Computed values

Ba2BiNbO6 (R-3), (11-20) surface by r2SCAN meta-GGA => E<sub>vac</sub> − E<sub>VBM</sub> 5.64 eV
monoclinic Mg<sub>2</sub>Si<sub>2</sub>Sb<sub>3</sub>P (40-1) surface (C2, No. 5) by r2SCAN meta-GGA (remark: may be polar) => E<sub>surf</sub> 0.68 J m⁻²